First-principles data

[DFT-r2SCAN] Mg3Rh2PtIn3 (space group P-62m): ΔH_f = -0.52 eV/atom
[DFT-r2SCAN] Cr2FeGaN (space group P4/mmm): elastic tensor component C11 = 252 GPa, elastic tensor component C12 = 50.0 GPa, elastic tensor component C13 = 71.0 GPa, elastic tensor component C33 = 293 GPa, elastic tensor component C44 = 57.9 GPa, elastic tensor component C66 = 49.8 GPa
[r2SCAN+U] MgCo2V2O8 (space group Pm): mean atomic spin moment of cobalt including its induced spin density = 3 μB
[DFT-r2SCAN] LaNiSi3 (space group I4mm): shear modulus of elasticity = 72.9 GPa, Young's modulus = 180 GPa, lateral contraction ratio ν = 0.24, mass density = 5.52 g/cm3, bulk modulus (K) = 115 GPa, universal elastic anisotropy index = 0.11
[DFT-r2SCAN] Li2AcRhH8 (space group P-3m1): minimum Rh–H interatomic distance = 1.64 Å, minimum Li–H interatomic distance = 2.11 Å, minimum Ac–H interatomic distance = 2.65 Å
[r2SCAN+rVV10] TlSrSeCl (space group R3m): average atomic basin volume of thallium from Bader analysis = 35.8 Å³, average atomic basin volume of strontium from Bader analysis = 19.1 Å³, average atomic basin volume of selenium from Bader analysis = 37.1 Å³, average atomic basin volume of chlorine from Bader analysis = 35.6 Å³
[r2SCAN shifted to the HSE06 gap+SOC] LaInPo2 (space group Amm2): theoretical absorption threshold measured from the band-gap energy = 0.09 eV, optical absorption edge at 10 μm⁻¹ (direct transitions only) = 0.90 eV, α at 589 nm (direct transitions only) = 49 per μm, ideal PCE at 0.5 μm absorber thickness (direct transitions only) = 2.3 %
[r2SCAN+rVV10 shifted to the HSE06 gap] Ba2CeAg2S5 (space group C2/m): n_∞ = 2.50, electronic dielectric constant = 6.25, refractive index at 589 nm = 2.79, static electronic birefringence = 0.133, Δn(589 nm) = 0.279, optical absorption edge at 1 μm⁻¹ (direct transitions only) = 1.88 eV
[DFT-r2SCAN] ScCoP (space group Pnma): average atomic basin volume of scandium from Bader analysis = 10.0 Å³, average atomic basin volume of cobalt from Bader analysis = 12.7 Å³, average atomic basin volume of phosphorus from Bader analysis = 18.3 Å³
[r2SCAN+U shifted to the HSE06 gap] Na2CdUBr8 (space group P2/m): refractive index at 589 nm for light polarized at 34° to a = 1.82, refractive index for 589 nm light polarised parallel to the b-axis = 1.87, refractive index (589 nm, 38° from c) = 1.90
[r2SCAN+rVV10] C5H7Cl3O (space group P21/c): average net Bader charge per C atom = 0.25 e, average net Bader charge per H atom = 0.07 e, average net Bader charge per O atom = -1.23 e, average net Bader charge per Cl atom = -0.18 e
[DFT-r2SCAN] HfO2 (space group Pbca): minimum Hf–O interatomic distance = 2.05 Å
[DFT-r2SCAN] Li2HfTiPt2Ga2 (space group P-4m2): distance to the convex hull = 4 meV per atom, energy of cohesion = 4.78 eV/atom, mass density = 10.79 g/cm3, SOC-corrected formation energy = -0.877 eV/atom
[DFT-HSE06] InIrO4 (space group I41md): theoretical bandgap = 1.13 eV
[r2SCAN+rVV10] Cs3LiTh2S6 (space group C2/m): electron effective mass along a direction 13° from [100] = 0.60 m_0, m_e*[010] = 0.75 m_0, effective electron mass at 13° to the ab-plane normal = 0.84 m_0
[DFT-r2SCAN] SmRh3 (space group P6_3/mmc): real part of the dielectric function at 633 nm = -11, imaginary part of the dielectric constant at a wavelength of 633 nm = 31
[DFT-r2SCAN] La3Y2Ge3 (space group P6_3/mcm): main component V_zz of the EFG tensor at Ge = 5.96 ×10²¹ V/m², asymmetry parameter of the electric field gradient at Ge = 0.77, absolute value of eQV_zz/h at the germanium nucleus = 28.2 MHz, Ge NQR frequency ν_NQR (highest line) = 4.47 MHz
[DFT-r2SCAN] La2Ir4InSi3 (space group P-4m2): shear modulus of elasticity = 53.9 GPa, Young's modulus = 146 GPa, lateral contraction ratio ν = 0.35, mass density = 11.2 g/cm3, bulk modulus (K) = 165 GPa, universal elastic anisotropy index = 0.28
[DFT-r2SCAN] Ti2IrAl (space group F-43m): plasma frequency = 2.75 eV, RMS Fermi velocity = 2.80 ×10⁵ m/s, ρλ = 19.7 ×10⁻¹⁶ Ω m², spin polarization of the current = 100 %
[DFT-r2SCAN] Sc4Ta2Ge3C3 (space group C2/c): theoretical bandgap = 0.00 eV
[r2SCAN+rVV10] NdTe2Se (space group Cmcm): reflectance at 450 nm = 39 %, reflectance at 550 nm = 55 %, reflectance at 633 nm = 68 %, reflectance at 650 nm = 68 %
[DFT-r2SCAN] KFeNp2S4 (space group Cmcm): distance to the convex hull = 59 meV per atom, energy of cohesion = 4.95 eV/atom, mass density = 6.06 g/cm3, SOC-corrected formation energy = -1.632 eV/atom
[DFT-r2SCAN] KB3SeO7 (space group P2_1/c): conduction-band effective mass = 8.10 m_0
[r2SCAN+rVV10] Cs3Pb2NpS6 (space group C2/m): main component V_zz of the EFG tensor at Pb = 1.41 ×10²¹ V/m², asymmetry parameter of the electric field gradient at Pb = 0.69
[r2SCAN+rVV10] LiPb2Br6 (space group Pnnm): main component V_zz of the EFG tensor at Li = -0.03 ×10²¹ V/m², main component V_zz of the EFG tensor at Pb = 3.24 ×10²¹ V/m², asymmetry parameter of the electric field gradient at Pb = 0.39
[DFT-r2SCAN] Sr2MgO2Cl2 (space group I4/mmm): average volume per atom = 18.0 Å^3/atom
[DFT-r2SCAN] Ca4AcO(BO3)3 (space group Cm): minimum B–O interatomic distance = 1.37 Å, minimum Ca–O interatomic distance = 2.27 Å, minimum Ac–O interatomic distance = 2.38 Å
[r2SCAN shifted to the HSE06 gap] Rb2LiYF6 (space group Fm-3m): n_∞ = 1.47, electronic dielectric constant = 2.16, refractive index at 589 nm = 1.48, V-number = 100, optical absorption edge at 1 μm⁻¹ (direct transitions only) = 9.52 eV, theoretical absorption threshold measured from the band-gap energy = 0.17 eV
[DFT-r2SCAN] Na4Tl3CoO8 (space group R-3m): average net Bader charge per Na atom = 0.87 e, average net Bader charge per Tl atom = 1.47 e, average net Bader charge per Co atom = 1.48 e, average net Bader charge per O atom = -1.17 e
[DFT-r2SCAN] Ti2NbAs2 (space group P4/mbm): shear modulus of elasticity = 65.7 GPa, Young's modulus = 173 GPa, lateral contraction ratio ν = 0.31, mass density = 6.91 g/cm3, bulk modulus (K) = 153 GPa, universal elastic anisotropy index = 1.0
[DFT-HSE06] C14H18Cl2N2O2Ti (space group Cc): theoretical bandgap = 4.49 eV
[DFT-r2SCAN] BaPt3In4 (space group P4/mmm): ΔH_f = -0.72 eV/atom